{"compound": "Fe3Ni2Pt6Sn2", "space_group": "I-43m, #217", "method": "DFT-r2SCAN", "max. atomic moment [μB]": 3.27, "saturation magnetisation μ_0M_s [T]": 0.69, "Fermi-level spin polarization magnitude [%]": 43, "energy change from FM to the most stable non-FM ordering [meV per magnetic atom]": 116}
{"compound": "Mg2NiGa", "space_group": "F-43m", "system": "(221) surface, no spin", "method": "DFT-r2SCAN", "γ_surf [J m-2]": 0.78}
{"compound": "MgZr4N6", "space_group": "C2/m, #12", "method": "DFT-HSE06", "calculated VBM–CBM gap [eV]": 1.64}
{"compound": "BiTe2", "space_group": "C2/m", "method": "r2SCAN+rVV10", "formation energy [eV atom⁻¹]": -0.18}
{"compound": "CaMnB4", "space_group": "Pbam", "system": "(110) surface", "method": "DFT-r2SCAN", "E_vac − E_F [eV]": 3.42}
{"compound": "Na2TaNbO4", "space_group": "P-3m1, #164", "method": "DFT-r2SCAN", "total magnetic moment per atom [μB per atom]": 0.00}
{"compound": "PdGaO2", "space_group": "R-3m, #166", "method": "DFT-r2SCAN", "atomic volume [Å³ per atom]": 11.3}
{"compound": "beryllium selenate (BeSeO4)", "space_group": "P3121, #152", "method": "r2SCAN+rVV10", "elastic shear modulus [GPa]": 42, "modulus of elasticity [GPa]": 101}